Calculated properties

compound	symmetry	method	field gradient Vzz (Ni) [×10²¹ V/m²]	field gradient's asymmetry (Ni)	quadrupole coupling size (Ni) [MHz]	highest NQR line (Ni) [MHz]	field gradient Vzz (Rh) [×10²¹ V/m²]	field gradient's asymmetry (Rh)
Sc3NiRh	P21/m	r2SCAN	-3.78	0.35	14.8	7.55	-10.5	0.23